Simulation summary

formula	space group	method	result
monoclinic Bi2Ba	P21/m	r2SCAN+rVV10	electronic DOS at the Fermi energy 0.12 per eV per atom
orthorhombic Sn2Pt5La	Immm	DFT (r2SCAN)	Pt–Sn nearest-neighbor distance 2.59 angstrom; La–Pt nearest-neighbor distance 3.27 angstrom